Hf2S [P63/mmc, No. 194], substitutional magnesium impurity at the hafnium site (MgHf), 1 out of 16 by r²SCAN → ΔE_sub 0.6 eV